Simulation summary

| Compound | Space group | Case | Functional | Remark | Fermi-contact hyperfine coupling a for silicon-29 [MHz] | Axial component b of the ²⁹Si hyperfine tensor (A∥ = a + 2b) [MHz] |
|---|---|---|---|---|---|---|
| beta-carborundum | - | substitutional tungsten impurity at the silicon site, 3C polytype, charge +1, spin 1/2, about D2d symmetry, nucleus: Si with 4 C at 1.88 to 1.89 Å, 5.34 Å from the atom with the most spin, mean of 8 alike | PBEsol on HSE06 geometries | not a gapped ground state in this method; the isotropic part lacks core polarization | -1.96 | -0.07 |
| Si (elemental silicon) | - | iron in an interstitial position paired with substitutional gold, charge +1, spin 1, about Cs symmetry, nucleus: Si with 4 Si at 2.35 to 2.41 Å and 1 Fe at 2.66 Å, 2.66 Å from the atom with the most spin | r²SCAN on HSE06 geometries | may be spin-contaminated; the isotropic part lacks core polarization | -7.14 | -1.77 |
| β-Si3N4 | P63/m | interstitial Rh, charge +2, spin 1/2, about Ci symmetry, nucleus: Si with 4 N at 1.70 to 1.78 Å, 2.81 Å from the atom with the most spin, mean of 2 alike | DFT-HSE06 | the isotropic part lacks core polarization | -0.28 | -0.72 |
| alpha-quartz silicon(IV) oxide | - | lithium in an interstitial position paired with a substitutional carbon impurity at the silicon site, charge 0, spin 1/2, about C1 symmetry, nucleus: Si with 4 O at 1.60 to 1.66 Å, 2.69 Å from the atom with the most spin | PBEsol on HSE06 geometries | the isotropic part lacks core polarization | -15.0 | -1.82 |